First-principles data

HSE06 run on orthorhombic ZnGeN2 (Pna21) finished: energy of formation = -0.26 eV per atom